r2SCAN run on SrY2O4 in Pnma, Sr and Y on each other's sites, charge: 0 finished: site-exchange energy for two neighboring atoms = 1.43 eV
r2SCAN with HSE06 band edges run on ZnV2O6 in Pbcn, Si on V's site (remark: further charges may be stable) finished: ZPL energy for electron capture by the 0 charge state = 2.19 eV, relaxation energy E_rel (electron capture, initial charge 0) = 0.87 eV, avg. phonon energy (e⁻ capture at q = 0) = 59 meV, lower limit on the Huang–Rhys factor for electron capture by a center of charge 0 = 14.9, classical nonradiative multiphonon (NMP) barrier for electron capture in charge state 0 = 0.50 eV, emission peak energy for radiative electron capture in charge state 0 = 1.32 eV
r2SCAN+rVV10 with HSE06 band edges run on Ba2HfSe2S2 in I4/mmm, Ba vacancy (remark: further charges may be stable) finished: number of unpaired electrons per defect of charge +4 = 0.00, number of unpaired electrons per defect of charge +3 = 1, number of unpaired electrons per defect of charge +2 = 0.00, number of unpaired electrons per defect of charge -2 = 0.00
DD-RSH-CAM run on SrZnO2 (strontium zinc oxide) in Pnma, Li(Zn) (remark: further charges may be stable) finished: (+1/0) level relative to the valence band maximum = 1.45 eV, (+1/0) level's depth below the conduction band minimum = 3.87 eV, (0/−1) level relative to the valence band maximum = 1.53 eV, (0/−1) level's depth below the conduction band minimum = 3.78 eV